Simulation summary

Compound; System; Method; Remark; Mo 3d5/2 BE (vs. EF, one-point calibration to experiment) [eV]; Mo 3d5/2 core-level shift with respect to the substrate line [eV]
bare Mo(110); "surface Mo atom (bonded to 10 Mo, and to Cl of the adsorbate; level with the adsorbate-free surface's top heavy atom; one of 3 alike) beside the adsorbed product of the step SiH2Cl2 → SiH2Cl* + Cl*, coverage 0.89 per nm²"; PBEsol ΔSCF on r2SCAN+rVV10 geometries; "its lab check passed, but had no case like this; the product may have lower forms"; 227.75; -0.15